Computed values

- 4H-silicon carbide, C self-interstitial paired with a Ge atom occupying a Si lattice site: HSE06 total magnetization for charge state q = +2 0 Bohr magnetons, total magnetization for charge state q = +1 1 Bohr magnetons, total magnetization for charge state q = -1 1 Bohr magnetons, total magnetization for charge state q = -2 0 Bohr magnetons
- wurtzite ZnO (P63mc), In on Zn's site next to Sn on Zn's site: HSE06 total magnetization for charge state q = +3 0 Bohr magnetons, total magnetization for charge state q = +2 1 Bohr magnetons, total magnetization for charge state q = +1 0 Bohr magnetons
- alpha-Al2O3 (R-3c), C on Al's site next to C on O's site: HSE06 (remark: a level of C_Al–C_O may be missing) total magnetization for charge state q = +3 0 Bohr magnetons, total magnetization for charge state q = 0 1 Bohr magnetons, total magnetization for charge state q = -1 0 Bohr magnetons, total magnetization for charge state q = -3 0 Bohr magnetons
- polar orthorhombic hafnium oxide (Pca21), Mg atom occupying a Hf lattice site paired with a F atom occupying an O lattice site: HSE06 (remark: the host may rearrange around F_O–Mg_Hf(+1)) total magnetization for charge state q = +1 0 Bohr magnetons
- wurtzite aluminum nitride (P63mc), missing Al atom paired with a C atom occupying a N lattice site: HSE06 (remark: C_N–v_Al(+5) can rearrange into a lower defect; C_N–v_Al(+5) may not be converged; C_N–v_Al can rearrange into a lower defect) total magnetization for charge state q = +5 1 Bohr magnetons
- beta-gallium oxide, missing Ga atom paired with a Ca atom occupying a Ga lattice site: HSE06 (remark: Ca_Ga–v_Ga(+3) can rearrange into a lower defect; the host may rearrange around Ca_Ga–v_Ga(+3); Ca_Ga–v_Ga can rearrange into a lower defect; another spin is within 0.1 eV) total magnetization for charge state q = +3 3 Bohr magnetons
- rutile germanium dioxide (P42/mnm), missing O atom paired with an Al atom occupying a Ge lattice site: HSE06 total magnetization for charge state q = +1 0 Bohr magnetons, total magnetization for charge state q = -1 0 Bohr magnetons
- tetragonal rutile tin dioxide, Zn atom occupying a Sn lattice site paired with a N atom occupying an O lattice site: HSE06 total magnetization for charge state q = +3 0 Bohr magnetons, total magnetization for charge state q = +2 1 Bohr magnetons, total magnetization for charge state q = 0 1 Bohr magnetons, total magnetization for charge state q = -2 1 Bohr magnetons
- bixbyite In2O3 (Ia-3), Ga on In's site next to Si on In's site: HSE06 total magnetization for charge state q = +2 1 Bohr magnetons, total magnetization for charge state q = +1 0 Bohr magnetons
- diamond cubic silicon, interstitial Li paired with Al at a substitutional site: HSE06 total magnetization for charge state q = 0 0 Bohr magnetons
- A-type lanthanum oxide, missing La atom paired with a Si atom occupying a La lattice site: HSE06 (remark: the host may rearrange around Si_La–v_La(-4); Si_La–v_La(-4) may not be converged; Si_La–v_La can rearrange into a lower defect) total magnetization for charge state q = -4 0 Bohr magnetons
- CuAu-I ordered In0.5Ga0.5As (P-4m2), missing Ga atom paired with a S atom occupying an As lattice site, an ordered alloy: HSE06 total magnetization for charge state q = -1 1 Bohr magnetons, total magnetization for charge state q = -2 0 Bohr magnetons